Calculated properties

Task: estimate the r2SCAN with independent particles and G0W0's gap result for IO6RbTi (P312, trigonal).
Answer: electronic permittivity by independent particles 3.17